According to rev-vdW-DF2, Sb3Se2S (P1) has an average distance from S to its 2 nearest neighbors of 2.572 Å.
According to HSE06, K4Au4Se7S (Imm2) has an average distance from S to its 2 nearest neighbors of 2.371 Å.
At the r2SCAN+rVV10 level, ordered MoSnSe3.5S0.5 (Pm, #6) shows an average distance from S to its 2 nearest neighbors of 2.430 Å and an average distance from Se to its 2 nearest neighbors of 2.613 Å.
According to rev-vdW-DF2, GeSSe (P2_1/c, #14) has an average distance from S to its 2 nearest neighbors of 2.248 Å.